Simulation summary

## Hf2MgLiGe2 [P-4m2, No. 115]
DFT (PBE) results
calculated band gap: 0.0 eV

## TaAs [I41md]
r2SCAN+rVV10 results
energy of formation: -0.7 eV/atom

## Pd grown at 0.5 ML/s on Pd(100) held at 445 K
PBE hop and exchange barriers with kinetic Monte Carlo results
atoms swapped into the seed: 0.0 %

## BeDySi(0001) [P63/mmc, No. 194]
DFT (r2SCAN) results
surface energy: 1.9 J/m2

## CuZrSi [Pnma, No. 62]
DFT (r2SCAN) results
net moment: 0.0 μB/atom

## sodium-doped SnS with a dopant concentration of 10^18.4 cm⁻³, grown at 300 °C and anion share 1
r2SCAN results
log10 of the holes per cm³: 19.45
supersaturation: -0.305 eV

## LaNiGe3 [I4mm]
DFT (r2SCAN) results
volume: 19 Å³/atom

## Sn2Na2Se3 [P-3m1, No. 164]
r2SCAN+rVV10 results
density: 4.66 g/cm³
energy above competing phases: 176 meV/atom
cohesive energy: 3.13 eV/atom